Within r2SCAN meta-GGA, P-doped Cu Σ5 (210)[001] symmetric tilt grain boundary (fcc) (one impurity atom per 0.86 nm²) (remark: not checked against measurements) is found to have a solute energy at the fracture surface, left in place after cleavage, relative to substitutional solution in bulk Cu (negative = segregates) of -1.53 eV.